Calculations on the (110) facet of Li2NiIn (space group F-43m) (10.8 Å film) with r2SCAN+rVV10 yield a density of states within about 0.2 eV of the Fermi level of 0.453 states/eV per atom.